| Formula | Symmetry | Case | experiment | Functional | Remark | Result |
|---|---|---|---|---|---|---|
| rock-salt GaAs | Fm-3m | - | - | MS2 | - | density of states within about 0.2 eV of the Fermi energy 0.525 states/eV per atom; mean Fermi velocity ⟨vF⟩ 9.903 10⁵ m/s |
| Rb2GeS3 | C2/m | +4.5% biaxial strain in the (001) plane, other dimensions held | - | PET-OMat-S (machine-learned potential) | - | energy relative to the unstrained structure 11.44 meV per atom; average in-plane stress (tensile positive) 1.077 GPa |
| TiO2-II | #60 | - | TiO2 (anatase, I41/amd): electron mass = 1 m_e (single crystal) | DFT-PBE | doubtful | electron effective mass 2.00 m₀ |
| Sc2Fe17C3 | R-3m | - | - | DFT-PBE | doubtful: it includes the strain energy of another functional's geometry | enthalpy of formation -0.04 eV atom⁻¹ |
| CSi9 | I-4 | +1.5% shear strain between [100] and [001] | - | DFT-r2SCAN | - | average distance from each atom to its closest neighbor 2.133 angstrom; d_min(Si–first shell) 1.937 angstrom; longest Si bond length in the first coordination shell 2.370 angstrom |
| Sb4Se3Te3 | #12 | at 1.5 GPa | - | PBE+D3(BJ) | - | cell length a 19.54 angstrom; lattice parameter b 4.121 angstrom; length of lattice vector c 7.068 angstrom; ρ_calc 6.497 g/cm^3; average distance from each atom to its closest neighbor 2.868 angstrom; d_min(Te–first shell) 2.952 angstrom |
| HgSbSeS2 | - | sheet, +3.2% biaxial strain in its plane | - | HSE06@PBE | - | IP 6.61 eV |
| Sn2Ge3Si3 | Cm | +1.6% uniaxial strain along [001] | - | MACE-MPA-0 (machine-learned potential) | - | energy relative to the unstrained structure 1.331 meV per atom; uniaxial normal stress (compression negative) 1.071 GPa |
| RbCaCl3 | Pm-3m | - | - | DFT-HSE06 | - | calculated minimum vertical band gap 6.840 eV |
| HfZr2N3 | P2/m | +1.5% biaxial strain in the (001) plane, other dimensions held | - | DFT-r2SCAN | - | density of states within about 0.4 eV of the Fermi energy 0.320 states/eV per atom; energy relative to the unstrained structure 10.03 meV per atom; average in-plane stress (tensile positive) 8.647 GPa |
| InAgO | P-42m | - | - | DFT-PBEsol | - | volume per atom 19.7 Å^3/atom |
| W3MoSe7Te | #156 | +2% uniaxial strain along [1-100] | - | rev-vdW-DF2 | - | average lateral strain -0.374 % |